At the r2SCAN+SOC level, Bi substituting for Sn (next to 2 Ag, 6 Cu and 4 Ni) in Ni4AgCu4Sn3 (Cm) (1 in 9) shows a density of states within about 0.4 eV of the Fermi level of 0.479 states/eV per atom.
At the MS-B86bl level, Sr_Ca (14-fold site) in Au3Ca2In2Pd (P3m1) (1 out of 8) shows a density of states within about 0.4 eV of the Fermi level of 0.424 states/eV per atom.